Q: What does OFR2 give for BaSr2TiAl2O9 [P-3m1] (remark: doubtful: it includes the strain energy of another functional's geometry)?
A: The mixing enthalpy with respect to P-3m1 Sr3TiAl2O9 and P-3m1 Ba3TiAl2O9 is 6.985 meV per atom.